DFT results

ordered Mo$_{0.5}$W$_{0.5}$STe, isolated sheet by DFT (r2SCAN) (remark: doubtful: the cell and its end members may not have kept one structure) => mixing enthalpy ΔH$_{mix}$ with respect to WSTe and MoSTe in the same 2D structure -3.090 meV per atom
ordered Mo$_{0.75}$W$_{0.25}$STe, isolated sheet by DFT (PBEsol) (remark: doubtful: it includes the strain energy of another functional's geometry) => mixing enthalpy ΔH$_{mix}$ with respect to WSTe and MoSTe in the same 2D structure -1.944 meV per atom